Compound  Space group  Functional  Result
lithium indium ditelluride (LiInTe₂)  P3m1, #156  r2SCAN, of the electrons alone, at long wavelengths  birefringence 0.540; refractive index 2.933
Ge₃As₂Te₆  R-3m, #166  r2SCAN+rVV10  volume 27 Å³ per atom
CsCuSe  Cmcm, #63  HSE  computed least direct gap 2.82 eV; density 4.22 g/cm³; energy above competing phases 53 meV/atom
Ba2(O2)F2  C2/m  r2SCAN+rVV10  change of the mean refractive index with pressure 4.90 10⁻³ per GPa; largest stress-optic coefficient 7.4 per TPa; largest acousto-optic figure of merit for longitudinal sound 4.62 10⁻¹⁵ s³/kg; largest Brillouin figure n⁷p²/ρv 108.7 10⁻⁹ m² s/kg